Simulation summary

- Al4S4TeSe [Cm]: HSE06+D3(BJ) (remark: without LO-TO splitting) highest zone-center phonon 508 cm⁻¹
- GeAs2 [Pa-3]: HSE06 hybrid DFT (remark: without LO-TO splitting) highest zone-center phonon 263 cm⁻¹
- YSeI [Pmmn]: rVV10 (remark: without LO-TO splitting) highest zone-center phonon 193 cm⁻¹
- RhPdZnAl [P4mm], -1.5% uniaxial strain along [110]: PET-MAD-S 1.6 (machine-learned potential) (remark: without LO-TO splitting) highest zone-center phonon 335 cm⁻¹
- Ca2AsH [P-3m1]: HSE06 hybrid DFT (remark: without LO-TO splitting) highest zone-center phonon 502 cm⁻¹
- In2Ga3As4Sb [R3m], +1% biaxial strain in the (0001) plane: PET-OMAD-S (machine-learned potential) (remark: without LO-TO splitting) highest zone-center phonon 247 cm⁻¹
- L12 FePt3, +1.6% biaxial strain in the (001) plane: PET-OMat-S (machine-learned potential) (remark: not the ground state; without LO-TO splitting) highest zone-center phonon 178 cm⁻¹
- delta-WN [P-6m2], +2% biaxial strain in the (10-10) plane: HSE06 hybrid DFT (remark: without LO-TO splitting) highest zone-center phonon 452 cm⁻¹
- Fr4ZnP2 [R-3m]: DFT (PBEsol) (remark: without LO-TO splitting) highest zone-center phonon 405 cm⁻¹
- Mg4AuCu3 [P4/mmm]: PET-MAD-S 1.6 (machine-learned potential) (remark: without LO-TO splitting) highest zone-center phonon 291 cm⁻¹
- Mg4Pd3In [P4/mmm]: DFT (PBEsol) (remark: without LO-TO splitting) highest zone-center phonon 293 cm⁻¹
- TlPN2 [Fd-3m], on the lattice of CsPN2: DFT (PBEsol) (remark: without LO-TO splitting) highest zone-center phonon 1189 cm⁻¹